First-principles data

In3AsSb2 in P-3m1, P3m1 order with 33% unlike pairs by PBEsol+D3(BJ) (remark: doubtful: it includes the strain energy of another functional's geometry) => ΔE relative to the P3̄m1 ordered structure (33% unlike pairs) 0.616 meV per atom
tetragonal ordered CuS₀.₂₅Te₀.₇₅ in P4mm, #99 by DFT-LDA (remark: doubtful: it includes the strain energy of another functional's geometry) => heat of formation -0.1 eV atom⁻¹
trigonal sodium lithium silver fluoride NaLiAgF₆ in P3̄1c, #163 by SevenNet-l3i5 (machine-learned potential) => stiffness matrix element C44 14.22 GPa, Poisson's ratio from the Hill-averaged bulk and shear moduli 0.328, polycrystalline longitudinal sound velocity 3.573 km s⁻¹, aggregate shear-wave velocity VS 1.808 km s⁻¹, elastic Debye temperature θD 251.7 K
Gd2Co2B3C in P1 by r2SCAN meta-GGA => computed E_gap 0.0 eV
Ag2IrCl6 in R-3 by rVV10 => cell volume per atom 23 Å^3/atom
tetragonal sodium lithium silver iodide NaLi₂AgI₄ in I4̄, #82 by PET-MAD-S 1.6+D3(BJ) (machine-learned potential) => E − E(I4̄2m ordering) -0.536 meV per atom
cubic beryllium mercury sulfide BeHg₃S₄ in P4̄3m, #215 by DFT (PBEsol) (remark: doubtful: two programs disagree under PBEsol) => heat of formation -0.4 eV atom⁻¹
triclinic C₁₀H₁₀FeN₄O₁₀ in P1̄, #2, at 3 gigapascals by PBEsol+DMFT => largest long-lived d-shell local moment in the paramagnetic state 3.853 μ_B, largest instantaneous d-shell magnetic moment 3.875 μ_B
tetragonal zinc lutetium aluminum selenide ZnLuAlSe₄ in I4̄, #82, at 2 gigapascals by HSE06 hybrid DFT => strong-absorption onset (α = 10 μm⁻¹) 3.553 eV, reflectance (589 nm) 25.53 %, n at 589 nm 3.043, optical constant k at λ = 589 nm 0.000, n at 193 nm 2.204, optical constant k at λ = 193 nm 2.264
Y2SiCrO8 in I-4 by WC => cell volume per atom 11 Å^3/atom
cubic strontium molybdenum fluoride SrMoF₆ in Fm3̄m, #225 by r2SCAN meta-GGA (remark: without LO-TO splitting) => highest-frequency Γ mode without LO–TO splitting 626 cm-1
monoclinic intermetallic NiAg₅In₄ in C2/m, #12, (001) biaxial strain, ε = -1.2% by HSEsol => computed E_gap 0.0 eV